Simulation summary

compound; symmetry; theory; remark; result
LiSr6CoTa4O18; #147; the Bethe-Salpeter equation (on r2SCAN's bands); -; "lowest singlet exciton binding energy from the Bethe–Salpeter equation 2.043 eV; exciton singlet–triplet splitting 697.3 meV"
Pd-Pt-Cd-In compound Pd2PtCdIn2; #26; r2SCAN, for the best-conducting or the mean polarisation; above a zero of ε1 at 2.49 eV that is too damped to count; lowest plasmon energy for the electric field along the most conductive direction or averaged over directions 11.23 eV
ordered In0.5Ga1.5O3; #8; HSE06 hybrid DFT; -; average volume per atom 11.4 Å³ per atom
dysprosium nickel antimonide DyNiSb2; #129; r2SCAN meta-GGA; 4f moments left out; magnetic moment 0.00 μ_B/atom